r2SCAN gives Ni₄CoFeMn₆ (I4/mmm, #139) a density of states within about 0.4 eV of the Fermi level of 0.436 states/eV per atom, a spin polarisation near the Fermi level of 47.84 %, a largest spin moment on one atom of 3.792 μB and an energy of mixing from Mn3FeNi2 and Mn3CoNi2 in the P4/mmm structure of 10.73 meV/atom. r2SCAN predicts that AlCo₂Zr (I4/mmm, #139) has a density of states within about 0.4 eV of the Fermi level of 0.424 states/eV per atom, a spin polarisation near the Fermi level of 59.77 % and a largest spin moment on one atom of 0.797 μB. PBEsol predicts that SbRuO₃ (R3c, #161) has a density of states within about 0.4 eV of the Fermi level of 0.450 states/eV per atom, a shear modulus (Hill average) of 65.19 GPa, a Young's modulus (Hill average) of 172.7 GPa, an elastic constant C11 of 299.0 GPa, an elastic constant C12 of 207.9 GPa and an elastic constant C13 of 98.41 GPa. rVV10 gives AlGa₃PN₃ (Pm, #6) a density of states within about 0.4 eV of the Fermi level of 0.041 states/eV per atom. PBEsol+SOC gives Co₂LaSb₂ (Fmmm, #69) a density of states within about 0.4 eV of the Fermi level of 0.741 states/eV per atom, a largest spin moment on one atom of 0.864 μB and a largest orbital moment on one atom, in size of 0.080 μB. BLYP gives SnAlGa₄Ni₆ (I4/mmm, #139) a density of states within about 0.4 eV of the Fermi level of 0.380 states/eV per atom. r2SCAN gives Sn₄Pt₃ (C2/m, #12) a density of states within about 0.4 eV of the Fermi level of 0.320 states/eV per atom and a highest zone-centre vibration of the computed cell of 200.0 cm⁻¹. HSE06 predicts that InBa₃O (Pm3̄m, #221) has a density of states within about 0.4 eV of the Fermi level of 0.699 states/eV per atom. vdW-DF-cx gives ZnSi (Pnma, #62) (same cell size and shape as MgSi) a density of states within about 0.4 eV of the Fermi level of 0.302 states/eV per atom. MS-PBEl gives Pt₂PdZrSc₂ (C2/c, #15) ((001) biaxial strain, ε∥ = +2%, ε⊥ = 0) a density of states within about 0.4 eV of the Fermi level of 0.509 states/eV per atom. WC gives In₄P₃Te (Pm3̄m, #221) a density of states within about 0.4 eV of the Fermi level of 0.397 states/eV per atom. r2SCAN+SOC predicts that Fe₄LaCa₃C₄ (I4mm, #107) (under biaxial strain of -1.5% in the (100) plane) has a density of states within about 0.4 eV of the Fermi level of 0.730 states/eV per atom, an energy relative to the unstrained cell of 4.318 meV/atom and a mean in-plane stress, positive in tension of -2.866 GPa.